When BaGa2Ni2 (space group I4/mmm) is calculated with HSEsol, the density of electronic states g(E) within roughly 0.2 eV on either side of the Fermi level is 0.482 states/eV per atom.

We ran HSE06+D3(BJ) on a tin substitutional on sulfur in sulfur trioxide (space group P2_1/c) (1 in 8) (remark: doubtful) and found that its calculated largest gap near EF is 3.356 eV.

When the Ge2Si (100) surface (space group C2) (8.3 Å film, hydrogen-capped) is calculated with HSE06, the z_max − z_min of the non-H nuclei in the slab is 7.720 Å and the shortest distance between non-H atoms is 2.342 Å.

When the CoPd2 (001) surface (space group I4/mmm) (22.2 Å film) is calculated with r2SCAN, the E_vac − EF is 4.71 eV.